DFT results

When Tc on Hf's site in monoclinic HfO2 in P21/c (net spin 2 μB at charge +1 and 3 μB at charge 0) is calculated with r²SCAN (remark: the host also self-traps holes; such barriers missed their lab check, and real ones can be far lower), the Marcus activation energy for hole capture by the defect in charge state 0 is 0.00 eV.